* wurtzite AlN(0001) capacitor with short-circuited Ni(111) electrodes, 8 cation monolayers numbered in the direction of the polarization, single-domain state, abrupt contacts to face-centred cubic Ni strained onto the film: r²SCAN+rVV10 (remark: not checked against measurements) avg. cation Bader charge, cation plane no. 1 2.39 e, avg. cation Bader charge, cation plane no. 2 2.40 e, avg. cation Bader charge, cation plane no. 3 2.40 e, avg. cation Bader charge, cation plane no. 4 2.40 e, avg. cation Bader charge, cation plane no. 5 2.40 e, avg. cation Bader charge, cation plane no. 6 2.40 e
* C (space group Fd-3m), Ba on C's site: r²SCAN QTAIM charge of the Ba atom with the defect in the +2 charge state 1.37 e, QTAIM charge of the Ba atom with the defect in the +1 charge state 1.31 e, QTAIM charge of the Ba atom with the defect in the 0 charge state 1.30 e, QTAIM charge of the Ba atom with the defect in the -1 charge state 1.19 e, QTAIM charge of the Ba atom with the defect in the -2 charge state 1.12 e
* native oxide of tungsten, modeled as amorphous WO3 with 4.1 OH per nm², MoCl5 adsorbed on a full inhibitor layer of butanethiol (bound by BuSH + OH* → C4H9S* + H2O; 4.1 per nm²), supercell area of 1.46 nm²: transition-state theory on optB88-vdW//r²SCAN+rVV10 (remark: not checked against measurements; one patch of a glass that a learned potential made; with estimated vibrations) Arrhenius desorption activation energy of the intact molecule at 400 °C 0.71 eV, lg(k_des/s⁻¹), molecular desorption, T = 250 °C 9.7, lg(k_des/s⁻¹), molecular desorption, T = 400 °C 11.2, lg(k_des/s⁻¹), molecular desorption, T = 550 °C 12.2
* paratellurite (O2Te), Y_Te center: HSE06 (remark: this charge state isn't settled) closest yttrium–oxygen distance, charge state +3 2.20 Å, distance of the Y atom from the lattice site, charge +3 1.05 Å, closest yttrium–oxygen distance, charge state +2 2.22 Å, distance of the Y atom from the lattice site, charge +2 0.90 Å, closest yttrium–oxygen distance, charge state -1 2.17 Å, distance of the Y atom from the lattice site, charge -1 0.36 Å
* Hf_Ga with added H near the a-Al2O3/a-InGaZnO4 interface, 3.8 Å from interface 1 on the amorphous InGaZnO4 side: r²SCAN (remark: one site in one model; includes a wider rearrangement of the stack; not checked against measurements) binding energy (positive if bound) relative to interstitial H 4.7 Å into the amorphous InGaZnO4, Fermi level at the VBM of amorphous InGaZnO4 -0.18 eV, hydrogen binding energy with respect to interstitial H 4.7 Å into amorphous InGaZnO4 (positive = bound), Fermi level in the middle of the amorphous InGaZnO4 band gap -0.18 eV, binding energy (positive if bound) relative to interstitial H 4.7 Å into the amorphous InGaZnO4, Fermi level at the CBM of amorphous InGaZnO4 -0.18 eV
* gas-phase dissociative electron attachment e⁻ + Ru(EtCp)Et(CO)2 → Ru(EtCp)(CO)2⁻ + C2H5: B2GP-PLYP-D3(BJ)//ωB97X-D3(BJ) (remark: not checked against measurements) Eth (thermochemical, 0 K) 0.23 eV
* second transition state in the aqueous oxidation of the Si-H bond of Si-H at a corner of a ten-atom cage cut from silicon and capped with H, as on a (111) face (a cluster model of silicon) by H2O2, 3 further explicit waters, etchant at 1 mol/L, multistep oxidation; at this point: H-O forms, Si-H breaks and O-O breaks: B3LYP-D4/C-PCM r(Si–H_leaving) 1.552 Å, abs(ν_imag) 548 1/cm
* epitaxial Ni strained to the in-plane lattice of W(100): RPBE (remark: the same calculation in r2SCAN+rVV10 missed its lab check on wetting) incremental formation energy per atom of layer 1 vs. unstrained bulk metal (negative values indicate wetting) -0.85 eV, layer-resolved formation energy per atom, ML 2, relative to unstrained bulk metal -0.20 eV, layer-resolved formation energy per atom, ML 3, relative to unstrained bulk metal 0.41 eV, γ(1 ML/substrate) − γ(bare substrate), with μ_metal = E_bulk -1.33 J m-2, adsorption energy per atom of the first monolayer, free-atom reference (positive = exothermic) 4.98 eV, energy per atom to bury the first monolayer beneath the top substrate layer 1.20 eV
* baddeleyite-type HfO2, Cr_Hf center, charge +1, spin 1/2, about C1 symmetry, nucleus: O with 1 Cr at 1.77 Å and 2 Hf at 2.15 to 2.19 Å, 1.77 Å from the atom with the most spin: r²SCAN on HSE06 geometries (remark: in a test radical the isotropic part was over 25% off the all-electron value) ¹⁷O hyperfine coupling (Axx + Ayy + Azz)/3 0.20 MHz, ¹⁷O dipolar hyperfine coupling T (A∥ = a_iso + 2T) -12.1 MHz
* slab model of the tetragonal Hf0.5Zr0.5O2 (101) surface (P42/nmc, free-standing, 5 cation layers), indexing cell: 3.6 × 3.6 × 5.2 Å, cation order: alternating Hf/Zr planes, NH3 coverage: 1 per 45 Å² cell on each face: one-shot HSE06 on r²SCAN+rVV10 orbitals and geometries (remark: not checked against measurements; it may have no barrier to the lower form; sensitive to the arrangement of H; only metastable; the k-mesh can miss a band edge) bulk-referenced EA on the higher-vacuum-level side of the slab 0.97 eV, bulk-based EA of the surface with the lower E_vac 0.77 eV
* hexagonal MoP (space group #187): PBEsol on rescaled r²SCAN geometries (remark: not checked against measurements) bulk ballistic conductance per unit area along [10-10] at room temperature 0.620 ×10¹⁵ S/m²
* gas-phase reaction GaCl2(NHtBu) → GaCl2 + NHtBu: a collision-limit estimate on ωB97M-V//PBE0-D3(BJ) (remark: not checked against measurements) log10 k∞ (s⁻¹), upper bound, 200 °C -17.8, log10 k∞ (s⁻¹), upper bound, 300 °C -11.3, log10 k∞ (s⁻¹), upper bound, 400 °C -6.7
* V(SiH3)Cl3 → V(SiH3)Cl2 + Cl (gas phase): PBE0-D3(BJ)//ωB97X-D3(BJ) (remark: not checked against measurements) bond dissociation energy D_0 3.42 eV
* SiO2 on Si3N4 (model 2), Si dangling bond (backed by three N) (charge 0; spin moment 1 μB; 2.4 Å into the amorphous Si3N4 from the interface; nearest its centre are Si at 0.0 Å, N at 1.8 Å and N at 1.8 Å) in a stack: PBEsol on HSE06 geometries (remark: atoms' shifts narrowly missed their lab check; one small model of the interface) defect-induced initial-state Si 2p core-level shift for one atom 0.0 Å from the defect center 0.17 eV, defect-induced ΔEB(N 1s) (initial state, averaged over 3 atoms 1.8 Å from the defect center) 0.09 eV, defect-induced ΔEB(Si 2p) (initial state, averaged over 2 atoms 2.9 Å from the defect center) 0.02 eV, defect-induced initial-state Si 2p core-level shift for one atom 3.0 Å from the defect center 0.01 eV, defect-induced initial-state N 1s core-level shift for one atom 3.1 Å from the defect center 0.02 eV, defect-induced ΔEB(Si 2p) (initial state, averaged over 2 atoms 3.1 Å from the defect center) -0.01 eV
* cyclo[C(CHCH)CCCHCHCH](ads) on Mo(321): rev-vdW-DF2 Bader charge on the adsorbate (net) -2.38 e, adsorbate-induced work function change, one adsorbate per 1.11 nm² -0.45 eV, highest adsorbate normal-mode frequency (harmonic approximation) 3088 1/cm
* cubic AsB (space group #216), Si_As center, -1 charge state, 1 × 10²⁰ defects per cm³, excluding phonon scattering by free carriers: r²SCAN + T-matrix and Boltzmann transport (remark: this method missed its lab check on dopants that give free carriers) phonon thermal conductivity at room temperature with the defect's mass mismatch but unchanged force constants 259 W/m·K, κL (300 K, defect IFC perturbation only) 922 W/m·K
* OH-terminated monoclinic ZrO2(-111) (4.5 bridging OH nm⁻²), band of the bend of OH bonded to two Zr (the lower in wavenumber of 2 such; 3 modes per cell), simulation cell of 1.3 nm²: PBEsol (remark: not checked against measurements) IR intensity per cell with the field normal to the surface 110 km/mol
* oxygen vacancy near the a-SiO2/a-InGaZnO4 interface, 5.9 Å into the amorphous SiO2 from interface 2, total charge 0, reaction: Si-Si + HF → Si-F + H-Si: r²SCAN + transition-state theory with a kT/h prefactor (remark: one path at one site in one model; may include a change elsewhere in the stack; the reactants have a lower arrangement; not checked against measurements) log₁₀ of the forward reaction rate (s⁻¹) including zero-point energy at 125 °C -4.9, log₁₀ of the forward reaction rate (s⁻¹) including zero-point energy at 400 °C 2.6
* near-interface H interstitial in Si4O5N2/Si(001), 0.9 Å into the Si from interface 1, bonded to 1 N at charge +1, bonded to 1 Si at charge -1: HSE06 (remark: one site in one model; its depth differs with its charge; this method missed its lab check) trap energy ET − EV for the +1/-1 transition, referenced to the Si valence band 1.05 eV, thermodynamic transition level (+1/-1), energy below the conduction band minimum of Si 0.07 eV, (+1/-1) charge transition level above the VBM of amorphous Si4O5N2 3.55 eV, (+1/-1) charge transition level below the CBM of amorphous Si4O5N2 2.45 eV
* anatase TiO2 supercell of 8 formula units with 1 Ta substituting for Ti and 1 N for O, lowest-energy arrangement identified, unstressed, Cm, a ≤ b in the ideal anatase setting: LDA (remark: not checked against measurements) a-axis length 3.747 Å, length of lattice vector b 3.783 Å, unit-cell edge length c 9.546 Å, volume per f.u. 33.84 Å3
* gaseous IrS3, name: iridium trisulfide: PBE0-D3(BJ)//ωB97X-D3(BJ) (remark: not checked against measurements) vertical first electron affinity 3.18 eV, EA (adiabatic) 3.26 eV, anion vertical detachment energy 3.33 eV
* amorphous SiOCN with 11% H (modelled as Si40O40N18C10H14), reaction Si-O + HF → Si-F + H-O of one molecule with one Si-O bond, at one 1.65 Å bond picked for a low transition state, with the attacked Si bonded to 1 O, 2 N and 1 C, and the leaving O to 2 Si at an angle of 121° to the bond: r²SCAN+rVV10 (remark: barely checked against measurements; the glass is a bond-switching model; probably about 0.2 eV too low, to judge by coupled cluster on molecules; the highest of 2 saddles) E(TS) − E(free molecule) − E(empty glass) 0.09 eV, energy barrier relative to the most stable pre-reaction complex at the bond 0.71 eV
* amorphous Ga2O3, Ga atom (neighbours O at 1.89, 1.91, 1.92, 1.97 and 2.07 Å; nearest metal Ga at 2.86 Å; 4.48 Å from the defect) at an O vacancy (charge +1; the missing O was bonded to 3 Ga; nearest metals Ga at 1.8 Å, Ga at 2.1 Å, Ga at 3.0 Å, Ga at 3.2 Å and Ga at 3.3 Å): r²SCAN (remark: not checked against measurements; a learned potential made the glass; this method's Ga and In couplings were 30 to 70% too small in two measured radicals; the isotropic part lacks core polarization; this form is never the stable one in HSE06) A_iso(⁶⁹Ga) 25.3 MHz, smallest-magnitude principal value of the ⁶⁹Ga hyperfine tensor 24.4 MHz, principal ⁶⁹Ga hyperfine coupling constant of intermediate magnitude 24.5 MHz, principal value of A(⁶⁹Ga) with the largest magnitude 27.1 MHz
* O-transfer step from adsorbed CH3O to the Rh(211) surface, CH3O* → CH3* + O*: rev-vdW-DF2 (remark: this method missed its lab check) activation barrier relative to the adsorbed reactant 1.46 eV
* the gas-phase protolysis WH2Cp2 + CH3OH → WH(CH3O)Cp2 + H2: transition-state theory with Eckart tunneling on ωB97M-V//ωB97X-D3(BJ) (remark: this method missed its lab check on rates) log10 rate constant (cm3 molecule-1 s-1, 100 °C, high-P limit) -45.6, log10 rate constant (cm3 molecule-1 s-1, 200 °C, high-P limit) -39.1, log10 rate constant (cm3 molecule-1 s-1, 300 °C, high-P limit) -34.7, log10 rate constant (cm3 molecule-1 s-1, 400 °C, high-P limit) -31.6
* SiO2(101) (α-cristobalite, single SiOH: 4.9 nm⁻²), C atom (in a molecule with no bond to the surface; bonded to H and 2 C; one of 5 alike) of intact adsorbed SiPh(OMe)3, adsorbed at an areal density of 0.61/nm²: r²SCAN ΔSCF on r²SCAN+rVV10 geometries (remark: not checked against measurements) core-level C 1s binding-energy shift (relative to C bonded to H and 2 C in gaseous SiPh(OMe)3, 1.39 and 1.39 Å from its heavy neighbours) 0.77 eV, initial-state part of the C 1s shift (relative to C bonded to H and 2 C in gaseous SiPh(OMe)3, 1.39 and 1.39 Å from its heavy neighbours) 1.21 eV, final-state (screening) part of the C 1s shift (relative to C bonded to H and 2 C in gaseous SiPh(OMe)3, 1.39 and 1.39 Å from its heavy neighbours) -0.44 eV
* hydrogenated amorphous silicon nitride (SiN:H) with 20% H (modelled as Si44N62H26), one NO molecule: r²SCAN on r²SCAN+rVV10 geometries (remark: not checked against measurements; the glass is a bond-switching model; the search can miss sites where the gas takes an electron or reacts; for the intact gas, which may also react with the glass; in some cells the gas is partly an ion, which semilocal DFT favours, or the gas reacts beyond the saddle, or some of the gas's spin passes to the glass) gas permeation barrier, taken as the maximum insertion energy along the easiest path through the glass with respect to the free gas (median of 5 supercells) 2.15 eV
* gas-phase dissociative ionization e⁻ + BMe(AsH3) → B(AsH3) + CH3⁺ + 2 e⁻: PBE0-D3(BJ)//ωB97X-D3(BJ) (remark: not checked against measurements; a ground state's spin is unsure) Eth (thermochemical, 0 K) 13.61 eV
* Si, C_Si–As_Si, lowest-energy configuration for each charge state: HSE06 (remark: the pair may not be bound) minimum principal component of the elastic dipole tensor, charge state +1, Fermi level at the valence band maximum (positive for expansion) -13.5 eV, intermediate principal double-force moment of the defect (elastic dipole, positive = expansive), charge +1, Fermi level at the top of the valence band -13.5 eV, highest elastic dipole principal value for the defect with charge +1, Fermi level at the top of the valence band (expansion positive) -12.3 eV
* O vacancy near the interface of SiO2 on 4H-SiC, polar (0001)/(000-1) faces, 1.7 Å from the C-face 4H-SiC (000-1) interface (interface 2) into the amorphous SiO2, bonded to 2 Si: TASK (remark: one site in one model; the same calculation in HSE06 missed its lab check) effective correlation energy U_eff at charge state +1 -0.19 eV, effective correlation energy U_eff at charge state 0 1.54 eV, effective correlation energy U_eff at charge state -1 1.59 eV
* Ir_2 cluster on H-terminated Si0.5Ge0.5(100)-(2×1) (one H per dimer atom), lowest-energy configuration found, surface reaction allowed: r²SCAN+rVV10 (remark: this method missed its lab check; it reacts with the surface, and a lower structure may well be missing) Eb/n relative to isolated adatoms (positive = attractive) 0.72 eV, energy per atom relative to the bulk metal 1.28 eV, average binding energy per atom of the supported cluster, free-atom reference (positive = bound) 6.30 eV
* BCl⁻ formation from gaseous BCl(OH2) by electron-induced dipolar dissociation with loss of H2O⁺: B2GP-PLYP-D3(BJ)//ωB97X-D3(BJ) (remark: not checked against measurements) Eth (thermochemical, 0 K) 12.66 eV